Relaxed structures from a DFT study of interstitial H near the interface of amorphous Al2O3 on ZnO(11-20)

They can include metastable forms and reference structures, such as a clean host or a free molecule. Learned potentials proposed many of the starting structures, and made any amorphous part.

A periodic cell (Al50HO139Zn64, net moment 1 μB), relaxed in r2SCAN:
254
Lattice="11.2082 0 0 0 10.4233 0 0 0 24.4161" pbc="T T T"
Zn 7.588 2.7 0.275
O 3.963 7.163 0.503
O 9.684 1.744 0.577
Zn 3.855 5.159 0.62
O 7.599 10.048 0.646
Zn 9.59 10.207 0.606
O 7.577 4.61 0.7
O 3.806 2.086 0.83
Zn 1.886 2.616 0.799
O 1.894 4.617 0.785
O 9.502 7.28 0.841
Zn 2.027 7.919 0.812
O 2.014 9.82 0.8
Zn 3.757 0.079 0.949
Zn 9.33 5.253 0.928
Zn 7.669 7.941 0.875
O 6.742 2.088 2.184
Zn 6.746 0.139 2.347
Zn 10.36 2.521 2.258
O 4.747 4.648 2.286
Zn 6.659 5.196 2.259
Zn 4.846 7.805 2.273
O 4.893 9.797 2.342
O 1.051 1.962 2.383
Zn 4.899 2.682 2.403
O 10.425 4.519 2.357
O 1.146 7.176 2.437
O 6.696 7.194 2.374
Zn 10.5 7.816 2.448
O 10.405 9.771 2.353
Zn 1.056 10.398 2.365
Zn 1.048 5.223 2.497
O 3.918 1.956 3.939
O 9.481 1.954 3.915
Zn 7.624 2.62 3.86
O 7.595 4.591 3.922
O 3.926 7.202 3.914
O 7.624 9.781 3.926
Zn 2.041 2.561 3.982
O 2.043 4.54 4.014
Zn 3.889 5.224 3.961
Zn 9.469 5.162 3.988
O 9.498 7.142 3.996
Zn 2.062 7.83 4.042
Zn 7.632 7.797 3.992
O 2.045 9.799 3.99
Zn 3.922 10.395 3.982
Zn 9.492 10.401 3.975
O 6.711 1.945 5.497
Zn 10.435 2.551 5.531
O 1.096 1.934 5.588
Zn 4.845 2.575 5.569
O 10.438 4.529 5.577
O 4.823 4.557 5.564
Zn 1.093 5.164 5.625
Zn 6.693 5.182 5.55
O 1.107 7.144 5.623
O 6.703 7.159 5.607
Zn 4.841 7.785 5.573
Zn 10.443 7.769 5.602
O 10.434 9.748 5.588
O 4.843 9.761 5.598
Zn 1.094 10.381 5.607
Zn 6.712 10.391 5.566
Zn 7.651 2.542 7.114
O 3.914 1.925 7.179
O 9.514 1.902 7.157
Zn 2.047 2.55 7.191
O 2.04 4.526 7.227
O 7.639 4.521 7.154
Zn 9.509 5.138 7.2
Zn 3.9 5.164 7.192
O 3.917 7.145 7.207
O 9.508 7.117 7.214
Zn 2.043 7.761 7.236
Zn 7.645 7.76 7.219
O 2.034 9.736 7.221
O 7.637 9.736 7.188
Zn 9.51 10.349 7.223
Zn 3.903 10.37 7.216
O 6.726 1.897 8.746
Zn 6.688 5.161 8.736
O 1.131 1.909 8.828
Zn 4.866 2.547 8.777
Zn 10.468 2.506 8.751
O 4.826 4.529 8.825
O 10.458 4.483 8.811
Zn 1.115 5.122 8.85
Zn 10.466 7.727 8.802
Zn 4.847 7.773 8.818
Zn 6.699 10.344 8.797
Zn 1.09 10.353 8.826
O 1.128 7.105 8.875
O 6.712 7.136 8.866
O 4.82 9.748 8.865
O 10.431 9.703 8.869
Zn 7.698 2.558 10.288
O 7.619 4.531 10.342
O 9.541 1.837 10.378
O 3.977 1.919 10.416
Zn 2.111 2.529 10.4
Zn 9.512 5.044 10.426
Zn 3.918 5.165 10.437
O 9.513 7.035 10.406
Zn 2.111 7.753 10.431
O 7.644 9.668 10.423
O 2.053 4.518 10.483
O 3.992 7.15 10.497
Zn 7.659 7.695 10.472
O 1.98 9.715 10.455
Zn 9.514 10.282 10.506
Zn 3.854 10.358 10.471
Zn 10.591 2.384 11.932
O 6.77 1.897 11.956
O 10.486 4.355 12.036
Zn 6.801 5.181 12.023
Zn 10.459 7.578 11.981
Zn 6.72 10.309 11.986
O 1.252 1.776 12.054
Zn 4.864 2.535 12.06
O 4.898 4.569 12.114
Zn 4.902 7.761 12.149
O 4.858 9.77 12.132
Zn 1.123 5.083 12.152
O 1.172 7.122 12.151
Zn 1.032 10.219 12.152
O 6.844 7.187 12.345
O 10.288 9.535 12.259
O 8.009 4.192 13.137
O 2.506 9.386 13.218
O 9.31 1.576 13.322
Al 7.762 2.489 13.325
O 3.662 1.642 13.36
O 2.437 4.196 13.4
O 9.355 6.578 13.401
O 3.686 6.807 13.435
Al 2.154 7.711 13.543
Al 2.085 2.416 13.59
Al 9.685 4.778 13.643
Al 3.992 5.052 13.619
O 7.682 9.574 13.607
Al 3.926 10.351 13.643
Al 7.925 7.684 13.771
Al 9.53 10.031 13.948
O 0.53 2.861 14.303
O 0.187 5.513 14.296
O 11.141 0.247 14.506
O 6.745 1.931 14.652
O 4.954 4.206 14.844
O 5.19 10.016 14.827
Al 10.348 1.914 14.854
Al 10.75 7.052 14.932
O 1.059 8.06 14.944
O 9.518 8.414 14.911
Al 7.001 0.189 15.115
O 9.494 3.653 15.089
Al 1.31 4.359 15.19
O 7.321 7.197 15.347
O 8.782 0.38 15.518
O 2.517 0.242 15.6
Al 0.999 9.798 15.603
O 2.792 5.49 15.678
O 2.46 2.956 15.788
Al 6.134 3.071 15.884
Al 3.792 4.061 16.222
O 6.899 4.689 16.413
O 4.783 7.662 16.354
Al 8.696 7.642 16.531
Al 4.994 9.452 16.507
Al 6.218 6.375 16.551
O 10.179 6.621 16.58
O 10.435 1.89 16.664
Al 10.145 3.617 16.732
Al 3.111 1.488 16.754
O 4.631 2.563 16.812
O 0.443 4.499 16.761
O 6.579 10.228 16.813
Al 3.428 6.62 16.955
Al 9.628 0.294 17.114
O 0.059 9.805 17.164
O 7.148 2.362 17.311
O 4.66 5.335 17.397
O 1.824 6.885 17.702
O 8.966 8.944 17.718
O 3.998 10.314 17.673
O 7.312 7.048 17.813
Al 7.508 3.979 17.88
Al 0.229 5.964 17.879
O 9.218 4.256 18.098
Al 7.02 0.851 18.288
O 2.297 1.587 18.422
O 8.78 0.798 18.637
O 4.037 7.414 18.817
Al 11.178 9.066 18.789
O 2.896 4.194 18.885
H 4.775 8.016 18.937
Al 7.725 8.396 18.896
Al 2.996 0.09 19.106
Al 1.434 3.065 19.126
Al 4.614 4.567 19.056
O 10.801 7.327 19.077
O 6.361 4.156 19.209
O 0.416 4.733 19.241
Al 2.355 7.589 19.23
O 6.479 9.601 19.197
O 1.764 9.225 19.254
O 11.001 2.368 19.463
Al 10.058 3.945 19.716
O 6.332 1.583 20.035
Al 9.766 1.271 20.116
O 10.497 9.948 20.168
O 8.731 2.816 20.313
O 2.083 6.565 20.531
O 8.228 7.793 20.478
Al 7.057 3.155 20.568
Al 9.876 6.999 20.602
O 4.012 10.291 20.621
Al 5.825 10.411 20.604
Al 2.48 4.803 20.778
O 4.314 4.784 20.803
O 1.874 3.088 20.897
O 9.585 5.263 20.868
O 6.974 4.443 21.802
O 11.086 7.684 21.762
O 6.731 9.678 21.924
O 1.44 0.165 22.021
O 10.161 1.134 21.978
Al 10.938 9.893 21.953
O 5.529 6.88 22.134
Al 7.178 7.817 22.146
Al 1.714 1.966 22.205
Al 5.39 5.115 22.151
Al 1.642 7.097 22.194
Al 3.192 10.11 22.318
Al 8.751 4.959 22.476
O 1.98 5.276 22.469
O 2.992 8.269 22.489
O 3.381 1.576 22.684
O 8.549 6.806 22.764
O 8.851 3.315 23.086
Al 10.158 2.249 23.362
Al 4.627 7.928 23.417
O 0.719 2.735 23.487
O 4.7 4.175 23.506
O 10.206 9.229 23.455
O 6.177 1.568 23.647
O 10.361 5.332 23.581
Al 10.254 7.379 23.563
O 4.555 9.807 23.573
Al 4.61 2.396 23.676
Al 6.407 10.158 23.677
Al 0.897 5.105 23.813
O 6.434 8.235 23.849
O 0.909 7.009 23.926

A periodic cell (Al50HO139Zn64, net moment 1 μB), relaxed in r2SCAN:
254
Lattice="11.2082 0 0 0 10.4233 0 0 0 24.4161" pbc="T T T"
Zn 7.542 2.731 0.272
O 3.938 7.186 0.505
O 9.673 1.768 0.57
Zn 3.835 5.192 0.619
O 7.569 10.073 0.598
Zn 9.562 10.228 0.592
O 1.877 4.64 0.741
O 7.561 4.656 0.66
Zn 1.893 2.661 0.823
O 9.482 7.303 0.824
Zn 1.989 7.932 0.773
Zn 7.644 7.963 0.838
O 1.997 9.844 0.751
O 3.804 2.115 0.858
Zn 9.32 5.281 0.943
Zn 3.735 0.108 0.973
O 6.744 2.108 2.164
Zn 6.654 5.223 2.242
Zn 6.74 0.152 2.324
Zn 10.351 2.534 2.257
O 4.743 4.67 2.272
O 6.688 7.219 2.349
Zn 4.831 7.819 2.265
O 4.89 9.811 2.33
O 10.388 9.786 2.328
Zn 1.041 10.403 2.333
O 1.04 1.969 2.372
Zn 4.905 2.708 2.417
O 10.418 4.532 2.351
O 1.129 7.2 2.417
Zn 10.481 7.831 2.437
Zn 1.042 5.249 2.465
O 3.91 1.966 3.932
O 9.478 1.961 3.913
Zn 7.622 2.627 3.856
O 7.59 4.599 3.899
O 3.912 7.206 3.896
O 7.621 9.79 3.894
Zn 2.03 2.57 3.978
O 2.029 4.55 3.989
Zn 3.879 5.23 3.954
Zn 9.467 5.167 3.994
O 9.49 7.148 3.986
Zn 2.049 7.835 4.03
Zn 7.624 7.805 3.976
O 2.033 9.806 3.956
Zn 3.91 10.406 3.963
Zn 9.488 10.407 3.964
O 6.712 1.944 5.49
Zn 10.429 2.55 5.538
O 4.821 4.555 5.548
Zn 6.694 5.177 5.542
O 4.849 9.753 5.549
Zn 6.716 10.386 5.546
O 1.091 1.933 5.58
Zn 4.847 2.576 5.558
O 10.435 4.528 5.579
Zn 1.092 5.162 5.619
O 1.101 7.141 5.612
O 6.702 7.154 5.589
Zn 4.838 7.778 5.553
Zn 10.435 7.763 5.601
O 10.429 9.743 5.568
Zn 1.087 10.379 5.582
Zn 7.651 2.526 7.12
O 7.64 4.506 7.14
O 3.908 1.917 7.158
O 9.516 1.893 7.165
Zn 2.039 2.541 7.19
O 2.034 4.518 7.229
Zn 9.512 5.123 7.215
Zn 3.899 5.15 7.184
O 3.907 7.126 7.173
O 9.507 7.103 7.213
Zn 2.036 7.748 7.233
Zn 7.642 7.744 7.211
O 2.031 9.726 7.188
O 7.646 9.72 7.154
Zn 9.513 10.336 7.214
Zn 3.899 10.36 7.153
Zn 4.881 2.531 8.744
Zn 6.709 5.124 8.744
O 4.852 9.709 8.75
O 1.128 1.9 8.829
O 6.735 1.872 8.757
Zn 10.457 2.489 8.771
O 4.836 4.509 8.813
O 10.454 4.467 8.832
Zn 4.851 7.736 8.782
Zn 10.457 7.712 8.811
O 10.439 9.688 8.847
Zn 1.087 10.341 8.796
Zn 6.727 10.312 8.787
Zn 1.11 5.107 8.86
O 1.119 7.089 8.871
O 6.72 7.099 8.861
Zn 7.704 2.471 10.332
O 7.656 4.452 10.329
Zn 3.873 10.352 10.31
O 9.557 1.793 10.406
O 3.967 1.914 10.375
Zn 2.1 2.529 10.402
Zn 3.908 5.111 10.424
O 9.542 7.033 10.433
O 3.942 7.087 10.422
Zn 2.077 7.725 10.445
O 7.674 9.645 10.384
O 2.02 9.691 10.396
O 2.03 4.516 10.518
Zn 9.534 5.042 10.467
Zn 7.678 7.68 10.46
Zn 9.55 10.223 10.525
Zn 10.58 2.355 11.949
O 4.892 9.709 11.873
O 6.787 1.807 12.027
Zn 4.894 2.472 12.01
Zn 6.8 5.065 11.981
Zn 4.869 7.718 12.031
O 1.261 1.783 12.076
O 10.51 4.325 12.088
O 4.893 4.487 12.115
Zn 10.442 7.592 12.069
Zn 1.161 10.208 12.109
Zn 6.79 10.183 12.073
Zn 1.141 5.107 12.213
O 1.206 7.159 12.247
O 10.484 9.578 12.219
O 6.71 7.035 12.277
O 7.985 4.134 13.17
O 2.631 9.433 13.231
O 3.708 1.611 13.344
O 9.218 6.504 13.258
O 8.031 9.232 13.254
O 9.296 1.542 13.416
Al 7.734 2.442 13.407
O 2.466 4.179 13.449
O 3.749 6.777 13.408
Al 4.144 10.321 13.436
Al 2.139 2.391 13.577
Al 9.651 4.807 13.642
Al 4.024 5.025 13.608
Al 7.813 7.52 13.63
Al 2.288 7.765 13.579
Al 9.581 9.928 13.9
O 0.229 5.521 14.334
O 0.636 2.818 14.408
O 5.545 10.011 14.371
O 11.097 0.243 14.61
Al 10.406 1.929 14.836
O 6.731 2.031 14.803
O 4.934 4.278 14.946
O 9.921 8.338 14.856
O 9.564 3.698 15.084
Al 11.132 7.048 15.121
O 1.349 8.105 15.096
Al 6.803 0.272 15.31
Al 1.347 4.336 15.261
O 7.482 7.232 15.42
O 8.568 0.028 15.514
O 2.741 5.605 15.728
Al 0.982 9.843 15.726
O 2.415 0.339 15.851
O 2.572 3.021 15.904
Al 6.109 3.222 15.971
Al 3.757 4.254 16.338
O 4.904 7.756 16.273
Al 8.978 7.778 16.263
O 6.898 4.81 16.472
Al 6.173 6.469 16.501
O 10.188 1.836 16.628
O 10.311 6.644 16.642
Al 10.116 3.6 16.752
Al 3.072 1.564 16.933
O 0.45 4.426 16.861
Al 3.425 6.84 16.965
O 6.3 10.397 16.957
Al 9.465 0.22 17.087
O 4.658 2.935 17.227
O 11.09 9.744 17.234
O 7.196 2.464 17.325
O 4.594 5.512 17.49
O 8.693 8.8 17.63
Al 4.996 9.215 17.559
O 1.772 6.913 17.77
O 3.99 0.212 17.928
Al 7.53 4.066 17.916
Al 0.236 5.97 17.987
O 9.228 4.34 18.106
O 6.878 6.939 18.175
Al 6.919 1.016 18.309
O 3.947 8.011 18.437
O 2.112 1.642 18.503
O 8.645 0.67 18.662
O 2.772 4.218 18.843
H 6.453 6.382 18.845
Al 4.552 4.29 18.892
Al 7.626 8.421 18.947
Al 11.161 9.064 18.886
Al 1.316 3.12 19.136
O 10.691 7.351 19.125
O 6.367 4.213 19.216
Al 2.446 7.716 19.199
O 6.215 9.472 19.162
Al 2.846 0.209 19.256
O 1.676 9.289 19.348
O 10.877 2.41 19.423
O 0.362 4.789 19.375
Al 9.978 3.977 19.753
O 6.246 1.576 19.997
Al 9.681 1.281 20.106
O 10.408 9.971 20.205
O 8.629 2.807 20.263
O 2.268 6.661 20.506
O 8.153 7.827 20.498
Al 6.978 3.179 20.584
Al 9.795 7.001 20.649
Al 5.682 10.4 20.588
O 4.3 4.652 20.698
Al 2.459 4.834 20.68
O 3.896 10.37 20.729
O 1.818 3.103 20.88
O 9.446 5.27 20.878
O 6.897 4.458 21.816
O 11.058 7.635 21.759
O 6.654 9.702 21.878
O 10.103 1.197 21.974
Al 10.883 9.973 21.975
O 1.368 0.235 22.05
Al 5.288 5.114 22.084
O 5.444 6.885 22.109
Al 7.102 7.828 22.145
Al 1.659 2.04 22.22
Al 1.623 7.104 22.159
O 1.899 5.29 22.369
Al 3.105 10.157 22.414
Al 8.659 4.983 22.52
O 2.923 8.316 22.542
O 3.291 1.623 22.761
O 8.499 6.837 22.752
O 8.767 3.319 23.067
Al 10.106 2.306 23.363
Al 4.572 7.954 23.414
O 10.184 9.24 23.439
O 0.654 2.861 23.471
O 4.623 4.208 23.477
O 6.13 1.605 23.613
O 10.304 5.337 23.565
Al 10.252 7.378 23.552
O 4.519 9.839 23.593
Al 6.36 10.193 23.647
Al 4.567 2.436 23.688
Al 0.852 5.048 23.744
O 6.387 8.256 23.817
O 0.886 6.983 23.907

A periodic cell (Al50HO139Zn64, charge -1), relaxed in r2SCAN:
254
Lattice="11.2082 0 0 0 10.4233 0 0 0 24.4161" pbc="T T T"
Zn 7.465 2.725 0.171
Zn 3.891 5.237 0.421
O 9.592 1.698 0.559
O 7.49 9.846 0.594
Zn 9.478 10.155 0.569
O 1.873 4.61 0.717
O 7.524 4.612 0.684
Zn 7.509 7.775 0.679
Zn 1.875 2.603 0.776
O 9.411 7.267 0.804
O 3.762 7.478 0.835
Zn 1.841 7.968 0.847
O 1.843 9.881 0.783
O 3.728 1.908 0.916
Zn 9.287 5.236 0.908
Zn 3.65 10.327 1.024
O 6.684 2.083 2.172
Zn 10.285 2.519 2.209
O 4.663 4.666 2.206
Zn 6.576 5.184 2.226
Zn 6.705 0.129 2.262
O 10.382 4.517 2.344
O 6.642 7.182 2.333
O 10.312 9.776 2.341
Zn 0.949 0.025 2.366
O 0.983 2.009 2.385
Zn 4.83 2.694 2.354
Zn 1.03 5.221 2.418
Zn 10.375 7.819 2.414
Zn 4.805 7.851 2.413
O 4.863 9.84 2.437
O 1.009 7.177 2.486
Zn 7.572 2.626 3.823
O 9.44 1.978 3.914
O 7.55 4.6 3.894
Zn 3.849 5.232 3.9
Zn 7.579 7.82 3.929
O 7.575 9.802 3.893
Zn 3.86 0.043 4.001
Zn 9.434 0.001 3.961
O 3.869 2.021 3.958
Zn 1.985 2.6 3.966
O 1.991 4.576 3.991
Zn 9.431 5.167 3.963
O 9.431 7.148 4.006
O 3.854 7.203 4.011
Zn 1.999 7.851 4.023
O 1.989 9.828 3.976
O 6.691 1.975 5.5
Zn 10.406 2.581 5.517
O 4.797 4.598 5.535
Zn 6.671 5.216 5.522
Zn 6.682 10.417 5.53
O 1.069 1.967 5.6
Zn 4.829 2.622 5.555
O 10.409 4.559 5.568
Zn 1.065 5.204 5.604
O 1.066 7.181 5.641
O 6.677 7.194 5.583
Zn 4.814 7.821 5.598
Zn 10.404 7.796 5.577
O 4.814 9.796 5.586
O 10.398 9.778 5.572
Zn 1.056 10.412 5.595
Zn 7.648 2.573 7.106
O 7.629 4.552 7.121
O 7.632 9.767 7.141
O 9.515 1.941 7.17
O 3.901 1.971 7.172
Zn 2.029 2.587 7.201
O 2.02 4.563 7.212
Zn 3.885 5.193 7.171
Zn 9.502 5.165 7.207
O 9.495 7.146 7.205
O 3.891 7.169 7.216
Zn 2.025 7.796 7.237
Zn 7.636 7.791 7.188
O 2.015 9.775 7.199
Zn 3.881 10.416 7.187
Zn 9.498 10.384 7.222
O 6.747 1.926 8.748
Zn 6.711 5.174 8.735
Zn 10.471 2.533 8.78
Zn 4.889 2.58 8.756
O 10.453 4.511 8.813
O 4.839 4.558 8.79
O 6.724 7.149 8.837
Zn 4.859 7.791 8.803
Zn 10.465 7.765 8.789
O 10.441 9.741 8.841
O 4.852 9.764 8.768
Zn 1.088 10.396 8.822
Zn 6.729 10.366 8.784
O 1.146 1.952 8.855
Zn 1.11 5.147 8.857
O 1.122 7.131 8.872
Zn 7.741 2.517 10.324
O 7.67 4.498 10.297
O 9.597 1.837 10.413
O 3.992 1.956 10.378
Zn 3.922 5.154 10.421
O 3.96 7.132 10.425
O 9.556 7.075 10.385
Zn 7.695 7.728 10.443
Zn 2.096 7.769 10.446
O 2.035 9.734 10.394
O 7.694 9.696 10.352
Zn 3.888 10.396 10.358
Zn 2.119 2.55 10.472
O 2.052 4.542 10.478
Zn 9.547 5.085 10.474
Zn 9.571 10.264 10.558
O 4.92 9.75 11.896
O 6.81 1.85 11.985
Zn 10.656 2.377 11.982
Zn 4.91 2.514 12.036
Zn 6.814 5.106 11.973
Zn 10.489 7.611 12.028
O 1.33 1.801 12.137
O 10.546 4.356 12.052
O 4.906 4.536 12.08
Zn 4.89 7.763 12.053
Zn 6.809 10.235 12.06
Zn 1.185 10.253 12.146
Zn 1.173 5.105 12.201
O 6.749 7.086 12.195
O 1.236 7.161 12.2
O 10.521 9.583 12.205
O 8.022 4.161 13.109
O 9.259 6.523 13.142
O 8.069 9.277 13.183
O 2.666 9.422 13.193
O 3.764 1.634 13.348
O 9.333 1.584 13.363
Al 7.778 2.469 13.366
O 2.479 4.205 13.408
O 3.76 6.808 13.388
Al 4.155 10.341 13.492
Al 9.684 4.842 13.62
Al 4.028 5.059 13.598
Al 7.886 7.561 13.555
Al 2.28 7.767 13.563
Al 2.21 2.402 13.772
Al 9.587 9.906 13.943
O 0.591 2.889 14.35
O 0.226 5.59 14.33
O 5.565 10.005 14.406
O 11.118 0.259 14.566
O 6.78 2.024 14.738
Al 10.403 1.952 14.809
O 4.973 4.283 14.863
O 9.823 8.319 14.912
O 9.545 3.741 15.065
O 1.32 8.139 15.051
Al 1.342 4.394 15.233
Al 11.08 7.104 15.159
O 7.481 7.215 15.235
Al 6.83 0.292 15.324
O 8.603 0.102 15.473
O 2.489 0.412 15.625
O 2.562 3.013 15.733
O 2.804 5.579 15.694
Al 1.046 9.891 15.664
Al 6.152 3.207 15.894
Al 3.813 4.178 16.271
O 4.979 7.708 16.302
O 6.901 4.809 16.377
Al 6.315 6.5 16.43
Al 8.833 7.635 16.42
O 10.23 1.86 16.591
Al 10.11 3.617 16.732
O 10.304 6.605 16.663
Al 3.201 1.518 16.823
O 0.471 4.417 16.835
O 4.676 2.689 16.892
Al 3.505 6.771 16.98
O 6.376 10.413 16.993
Al 9.539 0.216 17.057
O 0.035 9.827 17.177
O 7.247 2.561 17.281
O 4.616 5.402 17.482
O 8.945 8.934 17.64
Al 5.086 9.127 17.602
O 1.828 6.853 17.728
O 7.432 6.985 17.743
O 3.971 0.068 17.81
Al 7.508 4.198 17.89
Al 0.286 5.939 17.965
O 9.238 4.34 18.106
Al 7.017 1.123 18.246
O 2.205 1.631 18.407
O 3.987 7.904 18.451
O 8.709 0.762 18.612
Al 7.754 8.342 18.837
Al 11.177 9.07 18.799
O 2.851 4.183 18.888
Al 1.384 3.066 19.128
Al 4.578 4.542 19.073
O 10.829 7.33 19.088
O 6.254 9.274 19.128
Al 2.886 0.165 19.179
O 6.342 4.173 19.216
Al 2.449 7.677 19.175
O 1.707 9.263 19.289
O 10.924 2.392 19.415
O 0.427 4.752 19.36
Al 10.016 3.956 19.731
O 6.298 1.515 19.928
Al 9.712 1.266 20.086
O 10.457 9.975 20.137
O 8.662 2.813 20.287
O 8.396 7.927 20.404
O 2.281 6.645 20.508
Al 5.752 10.309 20.494
Al 6.99 3.159 20.567
Al 9.913 6.994 20.587
Al 2.414 4.807 20.711
O 3.95 10.312 20.658
O 4.27 4.703 20.821
O 1.85 3.034 20.885
O 9.508 5.271 20.852
H 6.044 7.017 21.163
O 11.102 7.682 21.744
O 6.869 4.415 21.845
O 6.745 9.724 21.823
Al 7.21 7.848 21.908
Al 10.881 9.889 21.921
O 1.359 0.157 21.976
O 10.085 1.13 21.955
Al 1.645 1.944 22.205
Al 1.637 7.088 22.156
Al 5.21 4.919 22.304
O 1.737 5.254 22.326
Al 3.114 10.093 22.341
Al 8.663 4.972 22.458
O 2.879 8.319 22.571
O 3.266 1.478 22.748
O 8.529 6.837 22.695
O 8.793 3.316 23.069
O 4.492 6.209 23.178
Al 10.085 2.227 23.351
O 10.149 9.213 23.422
O 0.643 2.711 23.489
Al 10.211 7.365 23.532
O 4.7 3.794 23.568
O 10.278 5.323 23.573
Al 4.414 7.882 23.609
O 6.296 8.087 23.582
O 4.502 9.792 23.632
Al 6.349 10.037 23.587
O 6.181 1.428 23.675
Al 4.556 2.112 23.76
Al 0.82 5.09 23.773
O 0.853 6.978 23.926
